Calculated properties

the reaction cyclo[CH2CH2CHCHCH]* → CpH* + H* on Mo(110) by rev-vdW-DF2 (remark: this method missed its lab check) => activation barrier relative to the adsorbed reactant 0.14 eV
V_O with 2 added H near the a-Al2O3/a-InGaZnO4 interface, in the amorphous InGaZnO4, 0.7 Å away from interface 2 by HISS (remark: one site in one model; a lower structure may be missing; the passivant doesn't stay bonded at the defect; an unsure charge correction; its depth differs with its charge; not checked against measurements) => total detachment energy of 2 H to free atoms, Fermi level at the valence band edge of amorphous InGaZnO4 12.60 eV, EB (positive = exothermic binding) from 2 atomic H, midgap EF in a-InGaZnO4 9.05 eV